Calculated properties

Compound; System; Method; Remark; Average bond length for the stretching mode [Å]; Cartesian interatomic force constant along the bond [eV/Å²]; d(H···O) [Å]
α-cristobalite SiO2(101) surface with 4.9 single silanol groups per nm²; "band of the O-H stretch of weakly hydrogen-bonded OH bonded to Si (the higher in wavenumber of 2 such; 2 modes per cell) at the reacting site after the step O-MoOCl3* + H → O-MoOCl2* + HCl (earlier: MoOCl4 binds at O-H and loses Cl as HCl), cell area 1.6 nm²"; r²SCAN+rVV10; the product may have lower forms; 0.965; 48.4; 2.52